Calculations on hexagonal Sc3Pd2Ga3Si (P-62m, hexagonal) with PET-OMAD-S (machine-learned potential) yield a min. optical phonon freq. at Γ (imag. as negative) of 109.1 cm-1.
Calculations on rhombohedral Sn3Te5Se (R3, rhombohedral) with rVV10 yield a min. optical phonon freq. at Γ (imag. as negative) of 48.67 cm-1.